Computed values

RPBE//r2SCAN+rVV10 gives the reaction Si (adatom) + Al (top layer) → Si (top layer) + Al (adatom) (incorporation of an adatom) on clean (11-20) face of AlN (periodic surface cell, 1.07 nm²) (remark: not checked against measurements; includes a rearrangement of the surface) an E_inc (negative = favorable) of -0.41 eV.
rev-vdW-DF2//r2SCAN+rVV10 predicts that the reaction N (adatom) + Ge (top layer) → N (top layer) + Ge (adatom) (incorporation of an adatom) on clean Si(001)-2×1, with its top layer of Ge (2.36 nm² cell) (remark: not checked against measurements) has an incorporation energy (negative if favourable) of -1.02 eV.
r2SCAN+rVV10 predicts that the reaction In (adatom) + Ge (top layer) → In (top layer) + Ge (adatom) (incorporation of an adatom) on clean Ge(001)-(2×1) surface (periodic surface cell, 2.56 nm²) (remark: not checked against measurements) has an E_inc (negative = favorable) of 0.18 eV.
HSE06-D3(BJ)//r2SCAN+rVV10 predicts that the reaction S (adatom) + Si (top layer) → S (top layer) + Si (adatom) (incorporation of an adatom) on adsorbate-free Si(001)-(2×1) strained biaxially by +1.5% in the surface plane (periodic surface cell, 2.44 nm²) (remark: not checked against measurements) has an E_inc (negative = favorable) of 0.95 eV.
HSE06-D3(BJ)//r2SCAN+rVV10 predicts that the reaction P (adatom) + As (top layer) → P (top layer) + As (adatom) (incorporation of an adatom) on clean (110) face of AlAs (periodic surface cell, 1.36 nm²) (remark: not checked against measurements) has an E_inc (negative = favorable) of -0.25 eV.
rev-vdW-DF2//r2SCAN+rVV10 predicts that the reaction C (adatom) + Si (top layer) → C (top layer) + Si (adatom) (incorporation of an adatom) on adsorbate-free Si(001)-(2×1) strained biaxially by −1.5% in the surface plane (periodic surface cell, 2.29 nm²) (remark: not checked against measurements) has an E_inc (negative = favorable) of -0.67 eV.
HSE06-D3(BJ)//r2SCAN+rVV10 gives the reaction Ge (adatom) + Si (top layer) → Ge (top layer) + Si (adatom) (incorporation of an adatom) on adsorbate-free Si(001)-(2×1) strained biaxially by +3.0% in the surface plane (periodic surface cell, 2.51 nm²) (remark: not checked against measurements; includes a change in the dimers' buckling and spins) an E_inc (negative = favorable) of 0.17 eV.
r2SCAN+rVV10 predicts that the reaction P (adatom) + As (top layer) → P (top layer) + As (adatom) (incorporation of an adatom) on clean Si(001)-2×1 terminated by a monolayer of As (periodic surface cell, 2.36 nm²) (remark: not checked against measurements) has an E_inc (negative = favorable) of -0.25 eV.
rev-vdW-DF2//r2SCAN+rVV10 predicts that the reaction Sn (adatom) + Si (top layer) → Sn (top layer) + Si (adatom) (incorporation of an adatom) on clean Si(001)-2×1, strained by −3.0% in its plane (2.22 nm² cell) (remark: not checked against measurements) has an E_inc (negative = favorable) of 0.28 eV.
HSE06-D3(BJ)//r2SCAN+rVV10 gives the reaction Be (adatom) + Al (top layer) → Be (top layer) + Al (adatom) (incorporation of an adatom) on clean (10-10) face of AlN (periodic surface cell, 1.23 nm²) (remark: not checked against measurements) an E_inc (negative = favorable) of -0.55 eV.
r2SCAN+rVV10 predicts that the reaction S (adatom) + Ge (top layer) → S (top layer) + Ge (adatom) (incorporation of an adatom) on clean Ge(001)-(2×1) surface (periodic surface cell, 2.56 nm²) (remark: not checked against measurements) has an E_inc (negative = favorable) of 0.07 eV.
rev-vdW-DF2//r2SCAN+rVV10 predicts that the reaction Ge (adatom) + Al (top layer) → Ge (top layer) + Al (adatom) (incorporation of an adatom) on clean (10-10) face of AlN (periodic surface cell, 1.23 nm²) (remark: not checked against measurements) has an E_inc (negative = favorable) of 1.16 eV.
rev-vdW-DF2//r2SCAN+rVV10 gives the reaction Bi (adatom) + Ge (top layer) → Bi (top layer) + Ge (adatom) (incorporation of an adatom) on clean Si(001)-2×1, with its top layer of Ge (slab area 2.36 nm² per cell) (remark: not checked against measurements) an incorporation energy (negative if favourable) of -0.29 eV.
rev-vdW-DF2//r2SCAN+rVV10 predicts that the reaction Ge (adatom) + In (top layer) → Ge (top layer) + In (adatom) (incorporation of an adatom) on clean (10-10) face of InN (periodic surface cell, 1.61 nm²) (remark: not checked against measurements; includes a rearrangement of the surface) has an E_inc (negative = favorable) of -1.11 eV.
HSE06-D3(BJ)//r2SCAN+rVV10 predicts that the reaction N (adatom) + Si (top layer) → N (top layer) + Si (adatom) (incorporation of an adatom) on clean Si(001)-(2×1) surface (periodic surface cell, 2.36 nm²) (remark: not checked against measurements; its electronic state is in doubt) has an E_inc (negative = favorable) of -0.34 eV.
rev-vdW-DF2//r2SCAN+rVV10 gives the reaction S (adatom) + Ge (top layer) → S (top layer) + Ge (adatom) (incorporation of an adatom) on clean Si(001)-2×1, with its top layer of Ge (slab area 2.36 nm² per cell) (remark: not checked against measurements) an incorporation energy (negative if favourable) of -0.65 eV.
RPBE//r2SCAN+rVV10 predicts that the reaction As (adatom) + Si (top layer) → As (top layer) + Si (adatom) (incorporation of an adatom) on clean Si(001)-2×1, strained by −1.5% in its plane (2.29 nm² cell) (remark: not checked against measurements) has an E_inc (negative = favorable) of -0.36 eV.
RPBE//r2SCAN+rVV10 gives the reaction Si (adatom) + In (top layer) → Si (top layer) + In (adatom) (incorporation of an adatom) on clean (11-20) face of InN (periodic surface cell, 1.40 nm²) (remark: not checked against measurements; includes a rearrangement of the surface) an E_inc (negative = favorable) of -2.97 eV.
r2SCAN+rVV10 predicts that the reaction As (adatom) + P (top layer) → As (top layer) + P (adatom) (incorporation of an adatom) on InP(110) (clean surface) (slab area 1.47 nm² per cell) (remark: not checked against measurements) has an incorporation energy (negative if favourable) of -0.01 eV.
HSE06-D3(BJ)//r2SCAN+rVV10 gives the reaction Ga (adatom) + Al (top layer) → Ga (top layer) + Al (adatom) (incorporation of an adatom) on clean (11-20) face of AlN (periodic surface cell, 1.07 nm²) (remark: not checked against measurements; includes a rearrangement of the surface) an E_inc (negative = favorable) of 1.72 eV.
RPBE//r2SCAN+rVV10 gives the reaction As (adatom) + Ge (top layer) → As (top layer) + Ge (adatom) (incorporation of an adatom) on clean Si(001)-2×1 terminated by a monolayer of Ge (periodic surface cell, 2.36 nm²) (remark: not checked against measurements) an E_inc (negative = favorable) of -0.51 eV.
HSE06-D3(BJ)//r2SCAN+rVV10 predicts that the reaction Sc (adatom) + Al (top layer) → Sc (top layer) + Al (adatom) (incorporation of an adatom) on clean (11-20) face of AlN (periodic surface cell, 1.07 nm²) (remark: not checked against measurements; includes a rearrangement of the surface) has an E_inc (negative = favorable) of -1.32 eV.
HSE06-D3(BJ)//r2SCAN+rVV10 gives the reaction C (adatom) + Ge (top layer) → C (top layer) + Ge (adatom) (incorporation of an adatom) on clean Si(001)-2×1 terminated by a monolayer of Ge (periodic surface cell, 2.36 nm²) (remark: not checked against measurements; includes a rearrangement of the surface) an E_inc (negative = favorable) of -1.60 eV.
r2SCAN+rVV10 gives the reaction Te (adatom) + Si (top layer) → Te (top layer) + Si (adatom) (incorporation of an adatom) on adsorbate-free Si(001)-(2×1) strained biaxially by −1.5% in the surface plane (periodic surface cell, 2.29 nm²) (remark: not checked against measurements) an E_inc (negative = favorable) of 0.34 eV.
r2SCAN+rVV10 predicts that the reaction Sb (adatom) + Si (top layer) → Sb (top layer) + Si (adatom) (incorporation of an adatom) on clean Si(001)-2×1, strained by +3.0% in its plane (slab area 2.51 nm² per cell) (remark: not checked against measurements; a bare dimer is flat rather than buckled in some state; on this stretched face a flat dimer may be lower) has an incorporation energy (negative if favourable) of -0.28 eV.
RPBE//r2SCAN+rVV10 gives the reaction Ga (adatom) + Si (top layer) → Ga (top layer) + Si (adatom) (incorporation of an adatom) on adsorbate-free Si(001)-(2×1) strained biaxially by +1.5% in the surface plane (periodic surface cell, 2.44 nm²) (remark: not checked against measurements) an E_inc (negative = favorable) of 0.24 eV.
rev-vdW-DF2//r2SCAN+rVV10 predicts that the reaction In (adatom) + Si (top layer) → In (top layer) + Si (adatom) (incorporation of an adatom) on clean Si(001)-(2×1) surface (periodic surface cell, 2.36 nm²) (remark: not checked against measurements; includes a change in the dimers' buckling and spins; includes a rearrangement of the surface) has an E_inc (negative = favorable) of 0.85 eV.
rev-vdW-DF2//r2SCAN+rVV10 predicts that the reaction Be (adatom) + In (top layer) → Be (top layer) + In (adatom) (incorporation of an adatom) on InP(110) (clean surface) (slab area 1.47 nm² per cell) (remark: not checked against measurements) has an incorporation energy (negative if favourable) of -1.82 eV.
RPBE//r2SCAN+rVV10 gives the reaction In (adatom) + As (top layer) → In (top layer) + As (adatom) (incorporation of an adatom) on clean Si(001)-2×1 terminated by a monolayer of As (periodic surface cell, 2.36 nm²) (remark: not checked against measurements) an E_inc (negative = favorable) of 0.72 eV.
rev-vdW-DF2//r2SCAN+rVV10 gives the reaction Sc (adatom) + Ga (top layer) → Sc (top layer) + Ga (adatom) (incorporation of an adatom) on clean (11-20) face of GaN (periodic surface cell, 1.14 nm²) (remark: not checked against measurements; includes a rearrangement of the surface) an E_inc (negative = favorable) of -2.07 eV.
rev-vdW-DF2//r2SCAN+rVV10 predicts that the reaction Te (adatom) + Ge (top layer) → Te (top layer) + Ge (adatom) (incorporation of an adatom) on clean Si(001)-2×1, with its top layer of Ge (slab area 2.36 nm² per cell) (remark: not checked against measurements; includes a rearrangement of the surface) has an incorporation energy (negative if favourable) of -0.51 eV.
RPBE//r2SCAN+rVV10 gives the reaction Ga (adatom) + Ge (top layer) → Ga (top layer) + Ge (adatom) (incorporation of an adatom) on clean Ge(001)-(2×1) surface (periodic surface cell, 2.56 nm²) (remark: not checked against measurements) an E_inc (negative = favorable) of 0.09 eV.